Computed values

| formula | space group | case | functional | remark | result |
|---|---|---|---|---|---|
| fluorine-passivated α-Al2O3(0001) with 10.2 fluorine atoms per nm² | - | ligand transfer F* + Al(CH3)3 → CH3* + AlF(CH3)2, which hands CH3 to a top Al atom (originally bonded to 2 O and 2 F; already with 1 CH3 in place of as many F), A = 1.37 nm² per surface cell | RPBE//r2SCAN+rVV10 | r2SCAN+rVV10 missed its lab check on barriers; a higher saddle may lie on the way; a lower path may exist; the saddle may be that of another motion; the starting surface has a lower form | Ea from the adsorbed state 1.18 eV; apparent activation barrier relative to the separated reactants 0.90 eV |
| InP (indium phosphide) | F-43m, #216 | substitutional Mn on the In site at the P-core 90° Shockley partial, Burgers vector 1/6⟨112⟩, line along ⟨110⟩, glide plane (111), core structure: glide set, with the double-period reconstruction, one defect per 16.7 Å of line | r²SCAN | - | dNN(Mn), bulk, q = -1 2.46 Å; Löwdin charge of Mn in the bulk, charge state -1 1.09 e; local magnetic moment of Mn in the bulk host, charge state -1 (Hirshfeld partitioning) 4.35 Bohr magnetons |
| initially clean GaAs(110) with 4.4 adsorbed HBr molecules per nm² | - | removal of one surface atom as AsBr3(g), A = 1.35 nm² per surface cell | HSE06//r2SCAN+rVV10 | not checked against measurements; an upper bound | lowest removal energy found among the sites, with any ligands supplied by the surface 5.29 eV |
| partially Cl-substituted Ge(100)-(2×1) with one OH and one H per dimer and all OH on the same side of the row, 3.1 OH nm⁻² exchanged for Cl | - | reaction OH(surface) + HCl(g) → Cl(surface) + H2O(g), A = 1.28 nm² per surface cell | HSE06//r2SCAN+rVV10 | r2SCAN+rVV10 missed its lab check on metals | mean energy change of the reaction on going from zero to this coverage -0.62 eV; coverage-averaged reaction energy, 2.3 nm⁻² → this coverage -0.64 eV |